First-principles data

[DFT-PBEsol] PbSiGe₂ (space group No. 115), arsenic on the germanium site, on 1 of 16 sublattice sites: energy of substitution = 0.22 eV